We ran r2SCAN+rVV10 on C14H13NO6 in P-1 and found that its heat of formation is -0.38 eV per atom.
When layered perovskite neodymium dititanate is calculated with r²SCAN, the heat of formation is -3.60 eV per atom.
When ScTiRuIr in F-43m is calculated with r²SCAN, the heat of formation is -0.93 eV per atom.
When ScIrPtZn in F-43m is calculated with r²SCAN, the heat of formation is -0.84 eV per atom.
When La6AgSi2 in Immm is calculated with r²SCAN, the heat of formation is -0.43 eV per atom.
When LaY3Ru in Cm is calculated with r²SCAN, the heat of formation is -0.17 eV per atom.
When SrFeCoGe2 in I-4m2 is calculated with r²SCAN, the heat of formation is -0.29 eV per atom.
When Pb2HgNpO6 in R3 is calculated with r²SCAN, the heat of formation is -1.77 eV per atom.
We ran r2SCAN+U+rVV10 on Fe(H3PO4)2(H2PO4)2 in P-1 and found that its heat of formation is -1.75 eV per atom.
We ran r²SCAN on HfMn2Pd9 in P4/mmm and found that its heat of formation is -0.54 eV per atom.
When Y16Mg3Rh4Al in R3m is calculated with r²SCAN, the heat of formation is -0.43 eV per atom.
When BaScZn4 in P6/mmm is calculated with r²SCAN, the heat of formation is -0.35 eV per atom.